DFT results

a-InGaZnO4 model prepared by cooling at 270 K/ps, In atom (with a share of the trapped electrons; neighbours O at 2.10, 2.24 and 2.25 Å; nearest metal Zn at 3.02 Å; 3.65 Å from the defect) at interstitial H (charge -1; as a hydroxyl; nearest metals Zn at 2.2 Å, Zn at 2.3 Å, In at 2.5 Å, In at 2.6 Å and In at 2.7 Å) / HSE06 on r2SCAN geometries (remark: such values missed their lab check, which had only other elements; a learned potential made the glass; metals trap two of the electrons, and in HSE06 such forms are almost never as stable as charge +1; includes a lasting rearrangement of the glass) / ¹¹⁵In nuclear quadrupole coupling constant (C_Q) -373 MHz / asymmetry parameter of the nuclear quadrupole interaction 0.13
polar orthorhombic (space group No. 29) HfO2 co-substituted with Al (6.25% of cation sites) and Y (6.25% of cation sites) plus compensating O-site vacancies (3.12% of O sites), no applied stress, one quasirandom Hf28Al2Y2O62 supercell, single-domain homogeneous reversal by way of the T phase (P4_2/nmc) / HSE06 on r2SCAN+rVV10 geometries (remark: not checked against measurements; the polar phase is strongly distorted; the tetragonal structure is distorted; the reversed state isn't stable) / ΔE‡ to reach the t phase 11.3 meV per formula unit
a-Si3N4 slab terminated by NH2 (4.3 nm⁻²) and NH (4.3 nm⁻²), reaction N-H* + Hf(MeCp)2Me(OMe) → N-Hf(MeCp)2(OMe)* + CH4 (Hf(MeCp)2Me(OMe) = methoxo(methyl)bis(methylcyclopentadienyl)hafnium), lateral cell area: 1.16 nm² / optB88-vdW//r2SCAN+rVV10 (remark: r2SCAN+rVV10 missed its lab check on barriers; its edge-sharing tetrahedra may be unusually reactive; one patch of a glass that a learned potential made; the slab has a lower form) / reaction barrier from the adsorbed state 1.08 eV / transition-state level, with the zero of energy at the separated reactants -0.15 eV
low quartz (silica), O(i)–O(i) complex, charge -1, spin 1/2, about C1 symmetry, nucleus: Si with 5 O at 1.63 to 1.97 Å, 2.72 Å from the atom with the most spin / HSE06 (remark: the isotropic part lacks core polarization) / isotropic ²⁹Si hyperfine parameter A_iso 6.27 MHz / axial spin-dipolar term b of the ²⁹Si A-tensor (A∥ = a_iso + 2b) -0.87 MHz
reaction Rh(cod)(Cp)* → Rh(Cp)* + cod* on Rh(111), cod: 1,5-cyclooctadiene / r2SCAN+rVV10//rev-vdW-DF2 (remark: the same calculation in rev-vdW-DF2 missed its lab check; DFT didn't follow the whole path; the slab's lower magnetic state isn't used) / barrier height from the adsorbed reactant to the transition state 1.81 eV / ETS relative to the gas-phase reactant -0.12 eV
N_Se in free-standing monolayer Janus 2H-MoSSe / HSE06 (remark: not checked against measurements) / E_form (neutral, N2(g) and Se(s) reservoirs) 1.75 eV
the aqueous equilibrium [Zr(OH)4(H2O)2] + CH4N2O ⇌ [Zr(CH4N2O)(OH)4(H2O)] + H2O, ligand, in any protonation state: urea / r2SCAN-D4/SMD//B3LYP-D4 with no outer waters (remark: not checked against measurements, and ωB97M-V/SMD's mean absolute error on binding constants is 8.1 log units) / log K at 25 °C 1.2
a 3-layer stack of MoSe2 in AbA CaC AbA stacking, sites lettered from the bottom, anions in capitals / r2SCAN+rVV10 / unit-cell parameter frozen at the single-layer value 3.302 Å / potential step (top vacuum minus bottom vacuum) 0.0 mV / P_2D (out of plane, positive upward) 0.000 pC/m
outward diffusion of H at the Si-terminated tetragonal MoSi2(112) surface, 1.2 H atoms/nm², from its most stable site up to 2.15 Å deep to that on the surface, no tunneling / r2SCAN+rVV10 + harmonic transition-state theory on rescaled rev-vdW-DF2 geometries and vibrations (remark: not checked against measurements) / log10 of the rate coefficient in 1/s at 200 °C 7.7 / log10 of the rate coefficient in 1/s at 300 °C 8.7 / log10 of the rate coefficient in 1/s at 400 °C 9.3
amorphous mixed oxide of indium, gallium and zinc in the atomic proportions 3:1:1, nearest metal to an H on metal at an O vacancy holding one H (charge -1; with two electrons trapped on metals) / r2SCAN (remark: such values missed their lab check; a learned potential made the glass; most sites may ionize in a larger cell; most sites are probably less stable than at charge +1) / arithmetic mean of the unsigned ⁶⁷Zn quadrupole couplings C_Q (eQV_zz/h) at 5 such zinc sites 19.2 MHz / minimum magnitude of the ⁶⁷Zn quadrupolar coupling constant C_Q over 5 sites where that atom is Zn 15.6 MHz / upper end of the range of ⁶⁷Zn C_Q magnitudes across 5 sites occupied by zinc 24.2 MHz / standard deviation (1σ) of the magnitude of the ⁶⁷Zn quadrupolar coupling constant C_Q over 5 Zn sites 3.3 MHz
a-HfO2 with a surface OH coverage of 6.7 per nm², reaction OH* + triazole → C2H2N3* + H2O (triazole = 1,2,4-triazole), lateral cell area: 1.19 nm² / r2SCAN+rVV10 (remark: one patch of a glass that a learned potential made) / H–O separation at the saddle point for the bond that forms 1.18 Å / Hf–N separation at the saddle point for the bond that forms 2.34 Å / dTS(N–H) of the bond cleaved in the reaction 1.32 Å / dTS(Hf–O) of the bond cleaved in the reaction 2.25 Å / lower bound on the saddle-point imaginary frequency 442 cm⁻¹ / ZPE contribution to the energy of the transition state measured from the separated reactants -0.07 eV
Al on Ti's site in amorphous Ru50Ti50, mean over sites / r2SCAN (remark: a learned potential made the glass) / Bader partial charge of aluminum 1.60 e / volume of the Bader basin of Al 7.3 Å³ / magnetic moment of Al 0.0 Bohr magnetons / distance between Al and the closest atom 2.53 Å
amorphous indium-zinc oxide (1:1 In:Zn), Zn atom (neighbours O at 1.89, 1.97, 2.07 and 2.10 Å; H at 1.76 Å; nearest metal In at 3.00 Å; 1.76 Å from the defect) at interstitial H (charge 0; as H on metal; nearest metals Zn at 1.8 Å, Zn at 1.8 Å, In at 2.9 Å, In at 3.0 Å and Zn at 3.2 Å) / LAK on r2SCAN geometries (remark: a learned potential made the glass; the structure isn't a minimum in HSE06; this form is never the stable one in HSE06) / l = 0 component of the spin population in the atom's PAW augmentation sphere -0.007 electrons / np↑ − np↓ within the atomic PAW sphere 0.002 electrons / on-site d spin population (PAW sphere) 0.081 electrons
solid Zn(C8H17N2)2 (C8H17N2 has SMILES C=C([N-]N(C)C)C(C)(C)C), molecular crystal, sp. gr. P-1, Z(primitive) = 2 / rev-vdW-DF2 / average Zn–C bond length 2.007 Å / average Zn–N bond length 2.236 Å / closest approach of carbon and hydrogen atoms in different molecules 2.74 Å / shortest intermolecular H···H distance 2.25 Å / closest approach of nitrogen and hydrogen atoms in different molecules 2.95 Å / closest approach of zinc and carbon atoms in different molecules 3.84 Å
wurtzite Al0.83Sc0.17N alloyed with Y at 16.7% of the cation sites, zero stress, one Al32Sc8Y8N48 SQS supercell, coherent switching path through the planar layered-hexagonal structure / HSE06 on r2SCAN+rVV10 geometries (remark: not checked against measurements) / polarization switching barrier 143.9 meV per formula unit
W_1 on monolayer MoTe2, before reaction with the surface / rev-vdW-DF2 (remark: the same calculation in r2SCAN+rVV10 missed its lab check; an atom lies within the surface; rests on an intact structure that is metastable against reacting with the surface) / energy released on adsorbing a free atom from vacuum (positive if exothermic) 5.34 eV